DFT results

1. 4H-SiC, magnesium on the carbon site, 4H polytype, quasi-cubic (k) C site, neutral, Mg relaxed off the site, like an interstitial beside a vacancy, 1e20 defects/cm³, averaged over directions: HSE06 (partly with r2SCAN force constants) + T-matrix and Boltzmann transport (remark: the same calculation in r2SCAN missed its lab check; from a small supercell, whose images affect the defect strongly) lattice thermal conductivity at 200 K 281 W/(m K), lattice thermal conductivity at 400 K 124 W/(m K), lattice thermal conductivity at 600 K 85.8 W/(m K)